First-principles data

According to PBEsol, monoclinic Bi$_2$ZrWO$_8$ (space group C2) (+2.4% biaxial strain parallel to (010)) (remark: doubtful) has an electron effective mass of 0.80 electron masses.

According to PBE, bulk Janus 3R-MoSSe has an electron effective mass of 0.57 electron masses.

According to r2SCAN, YGa2BN4 (space group P3m1) has an electron effective mass of 0.24 electron masses.

At the LDA level, monoclinic ZrPtS$_2$Se$_2$ (space group P2/m) (remark: doubtful: the gap is so narrow that the bands may be inverted) shows an electron effective mass of 0.42 electron masses.

At the PBE+D3(BJ) level, AgSbO2 (space group P4mm) shows an electron effective mass of 0.59 electron masses.

At the r2SCAN level, ScInGa2O6 (space group R3) (-1.5% biaxial strain in the (0001) plane) shows an electron effective mass of 0.32 electron masses.

At the PBEsol level, rhombohedral ordered Ga$_{1.5}$Al$_{0.5}$O$_3$ (space group R3) shows an electron effective mass of 0.27 electron masses.

According to LDA, BaSr2Ti3O9 (space group P-3m1) has an electron effective mass of 0.54 electron masses.

According to LDA, rhombohedral Ge$_5$Si$_9$ (space group R3m) has an electron effective mass of 0.26 electron masses.

At the r2SCAN level, orthorhombic Si$_2$GeO$_6$ (space group C222) (at a pressure of 5 GPa) shows an electron effective mass of 0.54 electron masses.

At the PBEsol level, tetragonal BiAlO$_3$ (space group I4/mcm) (using the InAlO$_3$ cell parameters) shows an electron effective mass of 0.22 electron masses.

At the r2SCAN level, t-hafnia shows an electron effective mass of 0.78 electron masses.

According to mBJ, monoclinic Mg$_3$CdZn$_4$Se$_8$ (space group Pm) has an electron effective mass of 0.22 electron masses.

According to PBE, Ca2TiSnO6 (space group Pmm2) (remark: doubtful) has an electron effective mass of 1.54 electron masses.

At the PBEsol level, RbMg2AsSe (space group I-4m2) (on the lattice of RbCd2AsSe) shows an electron effective mass of 0.13 electron masses.

According to PBE+D3(BJ), cubic LaAlO3 (space group Pm-3m) (+4.5% biaxial strain in the (111) plane) has an electron effective mass of 0.61 electron masses.

According to LDA, rhombohedral MgAl$_2$HfO$_6$ (space group R32) has an electron effective mass of 0.50 electron masses.

According to PBE, orthorhombic ZnGeO$_2$ (space group Cmc2$_1$) has an electron effective mass of 0.35 electron masses.

At the PBEsol level, rhombohedral KLiBi$_2$O$_6$ (space group R3) (using the KLiNb$_2$O$_6$ cell parameters) shows an electron effective mass of 0.63 electron masses.

According to PBE+D3, orthorhombic magnesium silicon nitride (space group Pna2$_1$) (+1% biaxial strain parallel to (010)) has an electron effective mass of 0.34 electron masses.

At the rev-vdW-DF2 level, monoclinic ordered HfS$_{1.2}$Se$_{0.8}$ (space group Cm) (-1% biaxial strain parallel to (001)) (remark: doubtful) shows an electron effective mass of 0.48 electron masses.

In the lab, unstrained SiC (phase not stated) shows an electron mass of 0.6 m_e (mean value). At the GFN1-xTB (tight binding) level, 14H-silicon carbide (space group P3m1) (+0.75% biaxial strain parallel to (10$\bar{1}$0)) (remark: doubtful) shows an electron effective mass of 0.64 electron masses.

At the r2SCAN level, rhombohedral potassium niobate shows an electron effective mass of 0.78 electron masses.

At the PBEsol level, orthorhombic Ga$_2$AlSb$_3$ (space group Imm2) shows an electron effective mass of 0.03 electron masses.

According to PBEsol, ScAlO3 (space group R32) (R32 order with 88% unlike pairs) has an electron effective mass of 0.99 electron masses.

According to r2SCAN+rVV10, YGaN2 (space group P3m1) has an electron effective mass of 0.15 electron masses.

At the TASK level, rock-salt MgS (space group Fm-3m) shows an electron effective mass of 0.40 electron masses.

At the PBE+D3(BJ) level, trigonal Sn$_3$S$_5$Se (space group P3m1) (+2% uniaxial deformation along [11$\bar{2}$0]) shows an electron effective mass of 0.37 electron masses.

At the PBEsol level, orthorhombic YSc$_3$InN$_5$ (space group Imm2) shows an electron effective mass of 0.29 electron masses.

According to r2SCAN, orthorhombic Ba$_3$Zr$_2$SnO$_9$ (space group Cmmm) (at a pressure of 10 GPa) has an electron effective mass of 0.85 electron masses.

According to mBJ, rhombohedral PbBi$_2$HfO$_6$ (space group R32) (at a pressure of 6 GPa) has an electron effective mass of 1.65 electron masses.

At the PBEsol+D3 level, rhombohedral MgCdSn$_2$O$_6$ (space group R3) shows an electron effective mass of 0.22 electron masses.